Simulation summary

Within CCSD(T)//ωB97X-D3(BJ), the reaction AsCl₂Br(g) + e⁻ → AsClBr⁻(g) + Cl(g) (remark: not checked against measurements; a ground state's spin is unsure) is found to have a thermochemical threshold energy at 0 K of 1.21 eV.
One HCl molecule in phosphosilicate glass with one P to eight Si (modelled as Si32P4O74) (at one cell's lowest site, centred 3.06 Å from the nearest atom of the undisturbed glass, closest contact H to O 1.86 Å) was studied in r²SCAN on r²SCAN+rVV10 geometries (remark: not checked against measurements; the glass is a bond-switching model; for the intact gas, which may also react with the glass), where its solution energy (from the free gas, negative if bound) equals -0.17 eV.
Within r²SCAN+rVV10, the reaction HfCp(NMe2)3 → Hf(C5H5)(NMe2)2* + NMe2* (HfCp(NMe2)3 = (cyclopentadienyl)tris(dimethylamido)hafnium) on amorphous WO₃ with 4.1 × 10¹⁴ OH/cm² (model of W native oxide) (in-plane cell area 1.46 nm²) (remark: not checked against measurements; one patch of a glass that a learned potential made) is found to have a reaction energy (from the separated reactants to the adsorbed products) of -1.78 eV.
the reactant complex of the gas-phase reaction Hf(CH3O)3Cp + Si(NH2)4 → Hf(NHSi(NH2)3)(CH3O)3 + CpH (singlet; second reactant: a molecular model of an amino group; surface modeled: silicon nitride) was studied in PW6B95-D3(BJ)//ωB97X-D3(BJ) (remark: not checked against measurements), where its enthalpy at 298 K relative to the separated reactants equals -44.0 kJ/mol.